Calculated properties

compound; symmetry; method; remark; ΔE_f [eV per atom]
MgLuPdAg; F4̄3m; r²SCAN; -; -0.54
HfTa2CN2; Immm; HSE; doubtful: it includes the strain energy of another functional's geometry; -1.14
Rb₂ZrClI₅; I4mm; GGA-PBEsol; -; -1.51
ReCoGe; P6₃/mmc; GGA-PBEsol; -; 0.12
MgYCuP₂; P3m1; PET-MAD-S 1.6 (machine-learned potential); -; -1.07
TaNbN; P4/nmm; r²SCAN-L; -; -0.78
In7P2As2Sb3; R3m; GGA-PBEsol; -; -0.10
KLiSnS₂; C2/m; N12; doubtful: it includes the strain energy of another functional's geometry; -0.86